Calculated properties

| Formula | Symmetry | Case | Method | Remark | Result |
|---|---|---|---|---|---|
| L12 PdCu3 | Pm-3m | Au substituting for Cu, 16.7% Au | r2SCAN+SOC | - | density of states N(E) averaged over approximately E$_F$ ± 0.4 eV 0.305 states/eV per atom |
| GaAl$_3$PSb$_3$ | #38 | - | MN12-L | - | theoretical width of the largest electronic gap close to E$_F$ 0.621 eV; theoretical highest occupied to lowest unoccupied eigenvalue gap 0.621 eV |
| CaLa$_2$SbN | #123 | $\mathrm{O_{i}}^{0}$, simulation box of 30 atoms | PBEsol | - | density of states N(E) averaged over approximately E$_F$ ± 0.4 eV 0.620 states/eV per atom |
| cotunnite-type EuCl$_2$ | - | $\mathrm{Li_{i}}^{0}$, simulation box of 24 atoms | HSE06 | - | theoretical width of the largest electronic gap close to E$_F$ 2.263 eV; theoretical highest occupied to lowest unoccupied eigenvalue gap 0.411 eV; net spin magnetization integrated over the cell 57 μ_B; highest spin moment of any atom 7.025 μ_B |
| Ru$_6$IrAg | #123 | $\mathrm{V_{Ag}}^{0}$, simulation box of 32 atoms | vdW-DF-cx | - | density of states N(E) averaged over approximately E$_F$ ± 0.4 eV 1.278 states/eV per atom |
| Y6P5As | C2/m | - | GAM | doubtful: it includes the strain energy of another functional's geometry | heat of formation -1.03 eV atom⁻¹ |
| Y$_3$ScIn$_2$N$_6$ | #47 | - | SevenNet-l3i5 (machine-learned potential) | - | heat of formation -1.07 eV atom⁻¹ |
| Cd$_2$SnBr$_6$ | #12 | $\mathrm{In_{Cd}}$, 1/8 substitution | LDA | doubtful: it includes the strain energy of another functional's geometry | substitutional energy 0.74 eV |
| Ag$_2$Zn$_2$InGaS$_6$ | #1 | - | vdW-DF2 | - | average volume per atom 24.3 A^3/atom |
| Hf$_3$NiGe$_2$(100) surface | #62 | film thickness 15.9 Å | r2SCAN | - | theoretical band gap 0.00 eV |
| PdIn6 | P4/mmm | - | HSE06 | - | density of states N(E) averaged over approximately E$_F$ ± 0.4 eV 0.395 states/eV per atom |
| Fe$_6$Pt$_5$Ni(001) surface | #71 | film thickness 11.2 Å | r2SCAN | - | magnetization M 1.84 μB/atom |
| Cs$_2$MnI$_6$ | #225 | - | MS0 | - | average volume per atom 43.8 A^3/atom |
| Ba$_2$Au$_3$Zn$_4$Sn | #21 | - | HSE06 | - | density of states N(E) averaged over approximately E$_F$ ± 0.4 eV 0.413 states/eV per atom |
| In3AlNP3 | Cm | - | HSE06 | - | theoretical highest occupied to lowest unoccupied eigenvalue gap 0.000 eV |
| HfTa$_4$Nb$_5$(101) surface | #123 | film thickness 12.9 Å | vdW-DF3-opt1 | doubtful: it includes the strain energy of another functional's geometry | γ$_{surf}$ 2.54 J/m2 |